DD-RSH-CAM gives Ca_Sc in Al₇ScN₈ [Cm] (ordered alloy) (remark: a lower state may be missing; this method missed its lab check on levels) a no-phonon line energy for electron trapping by the defect in charge state 0 of 4.07 eV, a relaxation energy for electron capture in charge state 0 of 0.88 eV, an average phonon energy for electron capture in charge state 0 of 73 meV, a lower-bound Huang-Rhys factor for capture of an electron by the defect with charge 0 of 12.0, a classical energy barrier to non-radiative electron capture by the defect in charge state 0 of 2.90 eV and a peak emission energy Eem for electron capture at charge 0 (if radiative) of 3.19 eV.

r²SCAN on r²SCAN+rVV10 geometries gives a surface Al atom (bonded to 3 N, and to F of the adsorbate; 0.1 Å above the adsorbate-free surface's top heavy atom; one of 3 alike) beside reacted hexafluorobutadiene (split into 3 × F (on Al) and C4F3 (on Al and N)) on bare AlN(10-10) (coverage 1.08 per nm²) (remark: other products may be lower) a ground-state Bader charge of Al of 2.44 e, a QTAIM charge of Al in the presence of the core hole, including the hole's charge of 2.78 e and a range of initial-state Al 2p3/2 core-level shifts among like atoms (max − min) of 0.08 eV.

r²SCAN on r²SCAN+rVV10 geometries predicts that a C atom (in C3H9Si; bonded to 3 H and Si, and to Ti of the surface) of reacted SiMe3(OMe) (split into C3H9Si (on Si and Ti) and CH3O (on Ti)) on clean C54-TiSi₂(001) (adsorbate coverage of 0.64 per nm²) (remark: the thin slab distorts; the surface is metastable, as it has a lower form; other products may be lower) has a ground-state Bader charge of C of -0.74 e, a QTAIM charge of C in the presence of the core hole, including the hole's charge of -1.41 e and a Bader electrons gained by the adsorbate upon core-hole creation (overestimates the charge transfer) of 0.60.

r²SCAN with semicore states predicts that a Zn atom (bonded to 4 O at 1.93 to 2.01 Å) in amorphous In-Ga-Zn oxide (In:Ga:Zn = 1:3:6) (defect-free, quenched sample 5) (remark: such values missed their lab check; a learned potential made the glass) has an electric quadrupole interaction constant C_Q(⁶⁷Zn) of 13.8 MHz.